Sc4AsS3 [R-3m], spin-orbit: if heavy by r²SCAN => 300 K resistivity of 8-nm-wide square nanowires from r2SCAN, corrected for spin-orbit interaction where applicable 46.2 μΩ·cm
TiNbC2 [R-3m] by r²SCAN => 300 K resistivity of 8-nm-wide square nanowires from r2SCAN, corrected for spin-orbit interaction where applicable 32.8 μΩ·cm, Drude relaxation time at room temperature (r2SCAN, with any spin-orbit correction) 7.5 fs, electrical resistivity due to phonon scattering at 77 K in the Ziman approximation, using r2SCAN with any correction for spin-orbit interaction 1.40 μΩ·cm, Drude plasma frequency from r2SCAN, SOC-corrected where applicable 5.92 eV, r2SCAN phonon-limited temperature coefficient of resistivity α at room temperature with any correction for spin-orbit coupling 0.465 % per K, ratio of worst-direction to best-direction resistivity in r2SCAN, after any SOC correction 1.06